According to HSE06-D3(BJ)//r²SCAN+rVV10, HfCl4 adsorbed on a full inhibitor layer of pinacolborane (bound by HBpin + H* → BC6H12O2* + H2; 3.3 per nm²), less one molecule per cell, on amorphous HfO₂ film surface with an areal OH density of 6.7/nm² (lateral cell area: 1.19 nm²) (remark: not checked against measurements; it binds more strongly between the inhibitors; one patch of a glass that a learned potential made) has a molecular adsorption energy (negative if bound) of -0.76 eV.
At the optB88-vdW//r²SCAN+rVV10 level, bis(ethylcyclopentadienyl)ruthenium adsorbed on a full inhibitor layer of phenol (bound by phenol → C6H5O* + ½ H2; 2.5 per nm²), less one molecule per cell, on bare ruthenium(0001) (lateral cell area: 1.57 nm²) (remark: not checked against measurements) shows a molecular adsorption energy (negative if bound) of -1.14 eV.